Simulation summary

DFT (r2SCAN) predicts that Na₂ZnSiSe₂S₂ in C2, monoclinic has an electron effective mass of 0.27 m_e.

optPBE-vdW predicts that RuPtO₄ in Cmmm, orthorhombic has a formation energy of -0.95 eV/atom.

DFT (LDA) predicts that Au₂GeSiS₄ in Fmm2, orthorhombic (remark: doubtful) has a mean electronic relative permittivity of 11.12 and a long-wavelength refractive index (mean over directions) of 3.335.

HISS predicts that BiCuO₄ in Cmmm, orthorhombic ((001) in-plane biaxial strain of -0.5%) (remark: doubtful: it relaxed to a cell whose proportions differ from the given one's by over 8%) has a density of states within about 0.2 eV of the Fermi level of 0.144 states/eV per atom, an energy relative to the unstrained cell of 0.517 meV/atom and a mean in-plane stress, positive in tension of -1.611 GPa.

PET-OMAD-S (machine-learned potential) gives Cs2AlH5 in P4/mmm a formation energy of -0.28 eV/atom.

DFT (r2SCAN) gives SrMnIrP₂ in I4̄m2, tetragonal a bulk modulus of 96 GPa.

DFT (r2SCAN) predicts that Ba2O8I3Br in C2 has a density of 4.880 g/cm³, a mean distance to the nearest neighbour of 1.967 Å, a lattice constant a of 6.519 Å, a lattice constant b of 14.44 Å, a lattice constant c of 6.244 Å and a β of the conventional cell of 90.81 °.

r²SCAN+D4 predicts that BaAs₂O₄ in R3̄m, rhombohedral has a volume of 16.9 Å³/atom.

HSE06+D3(BJ) predicts that 2H-tungsten(IV) selenide (+3% [112̄0] uniaxial strain, lateral dimensions fixed) has a calculated smallest direct gap of 1.734 eV. In the lab, unstrained WSe2 (2H, P63/mmc) shows a smallest direct gap of 1.78 eV (single crystal, 117 K, A exciton series limit, n = 2 to 5, thickness above 200 nm, exciton absorption series).

DFT (r2SCAN) gives TaHfMo2P4 in Pmm2 a density of 8.986 g/cm³, a mean distance to the nearest neighbour of 2.493 Å, a lattice constant a of 3.312 Å, a lattice constant b of 6.555 Å, a lattice constant c of 5.746 Å and a mean distance from the Hf site to its 6 nearest neighbours of 2.558 Å.

GAM predicts that Ag2ZnPbS4 in I-4 has a formation energy of -0.20 eV/atom.

optB88-vdW predicts that BTe in R3̄m, rhombohedral has a volume of 21.1 Å³/atom.

DFT (r2SCAN) gives ScPd₂Zn₃ in P4mm, tetragonal a lowest optical phonon at the zone centre (negative if imaginary) of 85.99 cm⁻¹.

DFT (r2SCAN) gives SrAu₂AlSn in Imm2, orthorhombic (remark: without LO-TO splitting) a highest zone-center phonon of 322 cm-1.

DFT (LDA) gives Na2SnGeCl6 in R3 a volume of 25.2 Å³/atom.

DFT (r2SCAN) predicts that V₃W in Cmcm, orthorhombic has a resistivity at 300 K of 19.8 μΩ cm.

PET-OMAD-S (machine-learned potential) predicts that Zn5SSe2Te2 in R3m (remark: without LO-TO splitting) has a highest zone-center phonon of 218 cm-1.

DFT (r2SCAN) predicts that AgPb2Br5 in C2/c has a lowest optical phonon at the zone centre (negative if imaginary) of 18.62 cm⁻¹, a mean electronic relative permittivity of 5.457 and a long-wavelength refractive index (mean over directions) of 2.336.

BEEF-vdW predicts that BeZn4S5 in I-4m2 has a volume of 19.2 Å³/atom.

DFT-PBEsol gives Ba₄SbP in Cmcm, orthorhombic an elastic Debye temperature of 160.5 K.

hybrid DFT (HSE06) gives Mn₂FeIn in F4̄3m, cubic (remark: not the ground state) a magnetic moment of 2.88 μB/atom.

hybrid DFT (HSE06) gives Ti₂TaNbC₄ in Pmmm, orthorhombic a calculated band gap of 0.00 eV.

vdW-DF3-opt2 predicts that RhAlCl₆ in C2, monoclinic (remark: doubtful) has a hole mass (harmonic mean over directions) of 2.652 m_e.

DFT (r2SCAN) predicts that BeZn₃Se₄ in Pm, monoclinic has a mean distance from the Be site to its 4 nearest neighbours of 2.288 Å.